Calculated properties

PBEsol run on monoclinic ordered Ga0.5Al0.5 (Cm), (010) surface plane, 5.9 Å film finished: electron work function = 4.42 eV